First-principles data

At the MS-B86bl level, Mo4CoRh (F-43m) shows a formation energy per atom of 0.43 eV per atom. According to GGA-PBEsol, Cr3Ir (Immm) has a formation energy per atom of 0.03 eV per atom. According to HSE, InGe2 (I4/mmm) (remark: doubtful: it relaxed to a cell whose proportions differ from the given one's by over 8%) has a formation energy per atom of 0.32 eV per atom. At the LDA level, Mn3Co4Si (I4/mmm) shows a formation energy per atom of -0.14 eV per atom. According to BEEF-vdW, AlGa2 (I4/mmm) has a formation energy per atom of 0.05 eV per atom. At the r²SCAN level, Cd2SO4 (P2/c) (remark: doubtful: it includes the strain energy of another functional's geometry) shows a formation energy per atom of -1.33 eV per atom. At the MS0 level, VMo2 (P21/m) shows a formation energy per atom of -0.11 eV per atom. According to rSCAN, Zr2MoC2 (P-6m2) (remark: doubtful: it includes the strain energy of another functional's geometry) has a formation energy per atom of -0.61 eV per atom. According to vdW-DF-cx, Ni3P2 (P-4m2) (remark: doubtful: it includes the strain energy of another functional's geometry) has a formation energy per atom of -0.39 eV per atom. According to GGA-PBEsol, MnCoPtAu6 (Cm) has a formation energy per atom of 0.05 eV per atom. According to r2SCAN+D3(BJ), LiTlBr2Cl2 (Cm) has a formation energy per atom of -1.24 eV per atom. At the r²SCAN level, Sr3PbH2 (Cmcm) shows a formation energy per atom of -0.70 eV per atom. At the GGA-PBEsol level, Pb2Zr3O8 (C2/m) shows a formation energy per atom of -2.73 eV per atom. According to MACE-MPA-0 (machine-learned potential), ZrVFe2Ir2Ga2 (P-4m2) has a formation energy per atom of -0.41 eV per atom. According to SCAN, TaTi2SiC4 (P3m1) (remark: doubtful: it includes the strain energy of another functional's geometry) has a formation energy per atom of -0.20 eV per atom. At the PET-MAD-S 1.6 (machine-learned potential) level, CuTePSe (R3m) shows a formation energy per atom of 0.11 eV per atom. According to optB86b-vdW, ordered Mg0.5Hg0.5Te (Amm2) (remark: doubtful: it includes the strain energy of another functional's geometry) has a formation energy per atom of -0.46 eV per atom. According to HSE, Ni2Ag2Sn3 (Amm2) (remark: doubtful: it includes the strain energy of another functional's geometry) has a formation energy per atom of 0.12 eV per atom. According to PET-OMAD-S (machine-learned potential), Sc8Au6InSn (C2/m) has a formation energy per atom of -0.76 eV per atom. According to r²SCAN, Sn4Cd2STe5 (P3m1) has a formation energy per atom of -0.32 eV per atom. According to optB88-vdW, Ti3Mo5 (Pbam) (remark: doubtful: it includes the strain energy of another functional's geometry) has a formation energy per atom of -0.07 eV per atom. At the SCAN level, Ag4SiCSe6 (Pm) shows a formation energy per atom of 0.07 eV per atom. At the LDA level, Ti2SC MAX phase (remark: doubtful: it includes the strain energy of another functional's geometry) shows a formation energy per atom of -1.51 eV per atom. According to LDA, Mo2Pt2S5Te3 (P3m1) (remark: doubtful: it includes the strain energy of another functional's geometry) has a formation energy per atom of -0.28 eV per atom.